Calculated properties

Formula	Space group	System	Functional	Remark	Result
MgZr3	Pmmn	-	r2SCAN meta-GGA	doubtful	λ 0.478; average distance an electron travels between collisions at 300 K 2.445 nm
BaAl2SiSe6	P1	+2.4% biaxial strain in the (010) plane, other dimensions held	GW (G₀W₀@HSE06)	-	calculated lowest direct bandgap 4.318 eV
tetragonal GaAlPN	P-4m2	-	DFT (PBEsol)	-	K<sub>0</sub> 122 GPa
monoclinic ordered Zn<sub>0.25</sub>Hg<sub>0.75</sub>Te<sub>0.25</sub>Se<sub>0.75</sub>	Cm	-	DFT-LDA	-	volume per atom 27.7 Å³/atom
tetragonal In<sub>2</sub>Ga<sub>5</sub>P<sub>7</sub>	I-4m2	-	DFT (PBEsol)	-	calculated lowest direct bandgap 1.187 eV
trigonal ordered Cd<sub>0.5</sub>Hg<sub>0.5</sub>S<sub>0.25</sub>Te<sub>0.75</sub>	P3m1	-	DFT (PBEsol)	without LO-TO splitting	highest Γ-point phonon frequency 261 cm-1
tetragonal LiLa<sub>2</sub>AuO<sub>2</sub>Te<sub>2</sub>	P-4m2	+1.5% (001) biaxial strain	DFT (PBEsol)	-	volume per atom 21.1 Å³/atom
tetragonal Ti<sub>3</sub>WAl<sub>2</sub>	P4/mmm	-	optB86b-vdW	-	volume per atom 16.0 Å³/atom